A C atom (in C6H16HfN2; bonded to 3 H and N; one of 2 alike) of the adsorbed product of the step O-H* + O-Hf(NEtMe)3* → (O)2Hf(NEtMe)2* + HNEtMe (earlier: Hf(NEtMe)4 binds at O-H and loses NEtMe as HNEtMe) on Si(100)(2×1) with 0.5 ML OH and 0.5 ML H paired on each dimer, with OH confined to one side of the row (coverage 0.85 per nm²) was studied in PBEsol ΔSCF on r2SCAN+rVV10 geometries (remark: not checked against measurements; the surface is metastable, as it has a lower form; the product may have lower forms), where its C 1s core-level shift (CLS) vs. C bonded to 3 H and N in gas-phase TEMAH, averaged over 4 such atoms equals -0.50 eV.

Within r2SCAN ΔSCF on r2SCAN+rVV10 geometries, a C atom (in C7H12HfNO; bonded to H, 2 C and Hf; one of 5 alike) of the adsorbed product of the step O-Hf(C5H5)(NMe2)2* + H2O → O-Hf(C5H5)(NMe2)(OH)* + HNMe2 (earlier: HfCp(NMe2)3 binds at O-H and loses NMe2 as HNMe2) on surface-hydroxylated m-HfO2(-111) (2.3 OH_t and 2.3 OH_br per nm²) (coverage 0.76 per nm²) (remark: not checked against measurements; the product may have lower forms) is found to have a C 1s core-level shift (CLS) referenced to the C atom with H, 2 C and Hf neighbors in an isolated HfCp(NMe2)3 molecule of -0.04 eV.

A C atom (in C4H13AlN; bonded to 3 H and N; one of 2 alike) of the adsorbed product of the step O-H* + AlH3(NEtMe2) → O-AlH2(NEtMe2)* + H2 on (0001)-oriented α-Al2O3 with its surface hydroxylated to 15.3 bridging OH per nm² (coverage 0.73 per nm²) was studied in PBEsol ΔSCF on r2SCAN+rVV10 geometries (remark: not checked against measurements; the product may have lower forms), where its core-level C 1s binding-energy shift (relative to C bonded to 3 H and N in gaseous AlH3(NEtMe2)) equals -1.84 eV.

A C atom (in C4H12NSi; bonded to 3 H and C; one of 2 alike) of the adsorbed product of the step SiH2(NEt2)2 → SiH2(NEt2)* + NEt2* on pristine p(2×2)-reconstructed Ge(100) with buckled dimers (coverage 0.78 per nm²) was studied in r2SCAN ΔSCF on r2SCAN+rVV10 geometries (remark: not checked against measurements; the product may have lower forms), where its ΔEB(C 1s) versus C bonded to 3 H and C in H2Si(NEt2)2 vapour equals -1.06 eV, its initial-state part of the C 1s shift (relative to C bonded to 3 H and C in gaseous SiH2(NEt2)2) equals 0.57 eV and its final-state (screening) part of the C 1s shift (relative to C bonded to 3 H and C in gaseous SiH2(NEt2)2) equals -1.63 eV.

Within HSE06 ΔSCF on r2SCAN+rVV10 geometries, a C atom (in C8H25N4Zr; bonded to 3 H and N; one of 8 alike) of reacted Zr(NMe2)4 (turned into C8H25N4Zr (with H from the slab, on Ga and O)) on amorphous InGaZnO4 with 6.9 OH groups/nm² (coverage 0.86 per nm²) (remark: not checked against measurements; one small patch, and a learned potential made the glass; the surface is metastable, as it has a lower form; other products may be lower) is found to have a C 1s BE shift relative to the average over 8 C atoms with 3 H and one N neighbor in free Zr(NMe2)4 molecules of -0.48 eV.

A C atom (in C14H17Ru; bonded to H, 2 C and Ru; one of 5 alike) of the adsorbed product of the step Ru(EtCp)2 → C14H17Ru* + H* (Ru(EtCp)2 dissociates at a C-H bond of an ethyl's CH3) on bare Ru(0001) slab (coverage 0.99 per nm²) was studied in RPBE ΔSCF on r2SCAN+rVV10 geometries (remark: not checked against measurements; the product may have lower forms; the hole is probably overscreened in this small cell; a charge-transfer final state, so the main line may lie higher), where its core-level C 1s binding-energy shift (relative to C bonded to H, 2 C and Ru in gaseous Ru(EtCp)2, the lower in binding energy of 2 such, after adding the adsorbate-free surface's work function) equals 0.47 eV.

Be_C in cubic diamond (C) (charge -2, atom: C with 3 C at 1.51 Å and 1 Be at 1.64 Å, 1.6 Å from the defect) was studied in PBEsol ΔSCF on r2SCAN geometries (remark: such values missed their lab check; one k-point can split like atoms by about 0.3 eV), where its C 1s core-level shift relative to the perfect crystal equals -4.12 eV.

A C atom (bonded to 3 H and N) of intact adsorbed HNEtMe on bare TiN(100) (coverage 0.86 per nm²) was studied in RPBE ΔSCF on r2SCAN+rVV10 geometries (remark: not checked against measurements; the hole is probably overscreened in this small cell), where its core-level C 1s binding-energy shift (relative to C bonded to 3 H and N in gaseous HNEtMe, after adding the adsorbate-free surface's work function) equals -1.64 eV.

A C atom (in C6H6N; bonded to 2 C and N) of reacted aniline (split into C7H9N (with CH3 from the slab, with no bond to the surface) and H (on O)) on (101) face of alpha-cristobalite (SiO2) bearing 4.9 OCH3 groups per square nanometer (coverage 0.61 per nm²) was studied in HSE06 ΔSCF on r2SCAN+rVV10 geometries (remark: not checked against measurements; other products may be lower), where its C 1s XPS chemical shift with respect to aniline in the gas phase (C bonded to N and 2 C) equals -1.01 eV.

A C atom (bonded to H, 2 C and Co; one of 5 alike) of intact adsorbed CoCp(CO)2 on bare (0001) face of beta-Si3N4 (coverage 0.67 per nm²) was studied in r2SCAN ΔSCF on r2SCAN+rVV10 geometries (remark: not checked against measurements; the surface is metastable, as it has a lower form), where its core-level C 1s binding-energy shift (relative to C bonded to H, 2 C and Co in gaseous CoCp(CO)2) equals -0.53 eV, its initial-state part of the C 1s shift (relative to C bonded to H, 2 C and Co in gaseous CoCp(CO)2) equals 0.62 eV and its final-state (screening) part of the C 1s shift (relative to C bonded to H, 2 C and Co in gaseous CoCp(CO)2) equals -1.15 eV.

A C atom (in a molecule with no bond to the surface; bonded to 3 H and Si; one of 6 alike) of intact adsorbed SiMe3(NHSiMe3) on bare Ir(111) slab (coverage 0.98 per nm²) was studied in r2SCAN ΔSCF on r2SCAN+rVV10 geometries (remark: not checked against measurements; at best metastable, as a reacted form is lower; the hole is probably overscreened in this small cell), where its core-level C 1s binding-energy shift (relative to C bonded to 3 H and Si in gaseous SiMe3(NHSiMe3), after adding the adsorbate-free surface's work function) equals -0.25 eV and its final-state (screening) part of the C 1s shift (relative to C bonded to 3 H and Si in gaseous SiMe3(NHSiMe3), after adding the adsorbate-free surface's work function) equals -1.02 eV.

A C atom (bonded to 2 H, C and S) of intact adsorbed EtSH on clean wurtzite ZnO(10-10) (coverage 0.75 per nm²) was studied in PBEsol ΔSCF on r2SCAN+rVV10 geometries (remark: not checked against measurements; at best metastable, as a reacted form is lower), where its core-level C 1s binding-energy shift relative to C bonded to 2 H, C and S in gaseous EtSH equals -0.40 eV.

A C atom (bonded to 3 H and Al, and to W of the surface) of intact adsorbed AlMe2(OiPr) on bare W(110) slab (coverage 0.88 per nm²) was studied in RPBE ΔSCF on r2SCAN+rVV10 geometries (remark: not checked against measurements; at best metastable, as a reacted form is lower), where its core-level C 1s binding-energy shift (relative to C bonded to 3 H and Al in gaseous AlMe2(OiPr), 1.95 Å from its heavy neighbour, after adding the adsorbate-free surface's work function) equals -1.44 eV.

A C atom (in C2H5; bonded to 3 H and C) of reacted AlEt3 (split into C4H10AlCl (with Cl from the slab, with no bond to the surface) and C2H5 (on Si)) on Si0.5Ge0.5(100)-(2×1), with one Cl on each dimer atom (coverage 0.82 per nm²) was studied in HSE06 ΔSCF on r2SCAN+rVV10 geometries (remark: not checked against measurements; one random arrangement of the alloy; other products may be lower), where its C 1s BE shift from gas-phase Et3Al (reference atom: C bonded to 3 H and C) equals -0.60 eV.

Within r2SCAN ΔSCF on r2SCAN+rVV10 geometries, a C atom (in C2H3O2; bonded to 2 O and C) of the adsorbed product of the step OH* + AcOH → OAc* + H2O on hydroxylated (001) surface of anatase TiO2 with 4.7 terminal OH groups per nm² (coverage 0.78 per nm²) (remark: not checked against measurements; the real surface's full reconstruction is left out; the product may have lower forms; less sure, as electrons probably drifted into a level that the hole pulls down) is found to have a chemical shift ΔEb of the carbon 1s binding energy relative to carbon bonded to 2 oxygen atoms and to carbon in AcOH vapour of -0.94 eV and a relaxation contribution to the C 1s chemical shift, referenced to carbon bonded to 2 O and one C in the free AcOH molecule of -1.94 eV.

Within PBEsol ΔSCF on r2SCAN geometries, a nearest-neighbor Ti_Si–O_C pair in 4H-SiC (4H polytype, charge +2, on the C site with 4 Si at 1.88 to 1.90 Å and the Si site with 4 C at 1.88 to 1.89 Å, atom: C with 3 Si at 1.87 to 1.88 Å and 1 Ti at 1.97 Å, 2.0 Å from the defect) (remark: such values missed their lab check) is found to have a C 1s BE shift referenced to the same crystallographic site in the pristine host of 0.45 eV and a C 1s BE shift referenced to the mean over C sites in the pristine host of 0.42 eV.